DFT results

DFT (PBEsol) run on kesterite copper zinc silicon sulfide in I-4, on the lattice of Cu2ZnGeS4 finished: hole mass (harmonic mean over directions) = 0.919 m_e, shear modulus (Hill average) = 38.09 GPa, Young's modulus (Hill average) = 98.05 GPa, elastic constant C11 = 109.1 GPa, elastic constant C12 = 58.69 GPa